Calculated properties

crystal; case; method; remark; ΔE_rxn (separated reactants → adsorbed products) [eV]
monoclinic HfO₂(-111) hydroxylated to 2.3 OH/nm² at terminal sites and 2.3 OH/nm² at bridging sites; "reaction [C4H9S]* + MoO2Cl2 → Cl* + [C4H9S]MoO2Cl at a full inhibitor layer of butanethiol (bound by BuSH + OH* → C4H9S* + H2O; 3.8 per nm²), 1.31 nm² of surface per supercell"; ωB97M-V//r2SCAN+rVV10; "not checked against measurements; in the adsorbed product the ligand only bridges to the surface"; -1.33